transition-state theory on optB88-vdW//r2SCAN+rVV10 gives the reaction CoCp(CO)2 → Co(C5H5)(CO)* + CO* (CoCp(CO)2 = dicarbonyl(cyclopentadienyl)cobalt) at a full inhibitor layer of (dimethylamino)trimethylsilane (bound by SiMe3(NMe2) → SiC5H14N* + ½ H2; 2.0 per nm²), less one molecule per cell, on Co(0001) (clean surface) (at a gas pressure of 10 Pa, in a 1.47 nm² simulation cell) (remark: not checked against measurements; with estimated vibrations) a Arrhenius activation energy of the reaction from the adsorbed state (250 °C) of 0.19 eV, a log10 of the rate constant of the reaction from the adsorbed state in s⁻¹ (250 °C) of 11.3, a log10 of the reverse rate constant in s⁻¹ (250 °C) of 8.6 and a log10 of the forward rate per site in s⁻¹, ignoring the reverse reaction (250 °C) of 4.2.

transition-state theory on r2SCAN+rVV10 gives the reaction Ru(dmbd)(CO)3 → Ru(dmbd)(CO)2* + CO (Ru(dmbd)(CO)3 = tricarbonyl(2,3-dimethylbutadiene)ruthenium) on β-Si3N4(0001) with 6.0 Si-H and 6.0 NH per nm² (1.50 nm² cell, gas at 10 Pa) (remark: this method missed its lab check on sticking probabilities) a Arrhenius activation energy of the reaction from the adsorbed state (250 °C) of 2.33 eV, a log10 of the prefactor of the reaction from the adsorbed state in s⁻¹ (250 °C) of 14.3, a log10 of the rate constant of the reaction from the adsorbed state in s⁻¹ (250 °C) of -8.1, a log10 of the reverse rate constant in s⁻¹ (250 °C) of 8.6 and a log10 of the reaction probability per collision (250 °C) of -21.2.

transition-state theory on rev-vdW-DF2//r2SCAN+rVV10 predicts that the reaction [C6H6N]* + TaCl5 → Cl* + [C6H6N]TaCl4* at a full inhibitor layer of aniline (bound by aniline → C6H6N* + ½ H2; 2.7 per nm²) on W(110) (clean surface) (at a gas pressure of 10 Pa, in a 1.48 nm² simulation cell) (remark: not checked against measurements; an unconfirmed saddle; with estimated vibrations) has a Arrhenius activation energy of the reaction from the adsorbed state (400 °C) of 0.25 eV, a log10 of the rate constant of the reaction from the adsorbed state in s⁻¹ (400 °C) of 11.3, a log10 of the reverse rate constant in s⁻¹ (400 °C) of 10.9 and a log10 of the forward rate per site in s⁻¹, ignoring the reverse reaction (400 °C) of 3.9.

transition-state theory on HSE06-D3(BJ)//r2SCAN+rVV10 gives the reaction O-H* + Co(iPr-amd)2 → O-Co(iPr-amd)* + HiPr-amd (Co(iPr-amd)2 = bis(N,N'-diisopropylacetamidinato)cobalt) on SiOCH model surface of methylated a-SiO₂ (2.8 Si-CH₃/nm², 1.4 OH/nm²) (at a gas pressure of 10 Pa, in a 1.45 nm² simulation cell) (remark: r2SCAN+rVV10 missed its lab check on sticking probabilities; one patch of a glass that a learned potential made; the slab may have a lower form) a Arrhenius activation energy of the reaction from the adsorbed state (250 °C) of 0.15 eV, a log10 of the rate constant of the reaction from the adsorbed state in s⁻¹ (250 °C) of 10.3, a log10 of the reverse rate constant in s⁻¹ (250 °C) of 6.8 and a log10 of the reaction probability per collision (250 °C) of -0.1.